Simulation summary

Compound & Symmetry & System & Method & Remark & Result & expt. \\
\hline
cubic CoV & No. 221 & +1% axial strain in the [110] direction & CHGNet 0.3.0 (machine-learned potential) & - & cell volume per atom 12.1 A^3/atom & - \\
hexagonal BaRh$_2$Sn & No. 194 & under biaxial strain of -2% in the (10-10) plane & PET-MAD-S 1.6 (machine-learned potential) & - & elastic strain energy 5.209 meV/atom; mean in-plane stress (negative in compression) -1.762 GPa & - \\
zinc-blende BeS & F-43m & -2% biaxial strain in the (001) plane & HSE06 & - & density ρ 2.451 g cm⁻³; ⟨d$_{NN}$⟩ 2.083 Å; min. S–1NN distance 2.083 Å; longest S–X distance (X = first-shell neighbor) 2.083 Å; out-of-plane strain ε$_⊥$ for the (001) orientation 1.512 % & unstrained BeS (cubic, F-43m): density = 2.36 g/cm³ (298 K) \\
orthorhombic ordered Co$_2$Sn$_{0.5}$Ge$_{0.5}$ & No. 26 & - & r2SCAN & - & average DOS within approximately ±0.4 eV of the Fermi level 0.822 states/eV per atom; spin polarisation in the vicinity of the Fermi level -49.29 %; maximum atom-resolved spin moment 1.252 μB & - \\
trigonal Mg$_2$SiS$_4$ & No. 164 & - & LDA & - & hole effective mass (harmonic mean over directions) 2.818 m0 & - \\
trigonal Mo$_{10}$Si$_6$C & No. 162 & - & AM05 & doubtful: it includes the strain energy of another functional's geometry & formation energy per atom -0.44 eV per atom & - \\
trigonal Ta$_2$MoSi$_2$C$_5$ & No. 156 & - & r2SCAN & doubtful: it includes the strain energy of another functional's geometry & formation energy per atom 0.04 eV per atom & - \\
rhombohedral ordered ZnS$_{0.5}$Se$_{0.5}$ & No. 160 & 4.5 GPa & WC & - & calculated bandgap 1.51 eV & - \\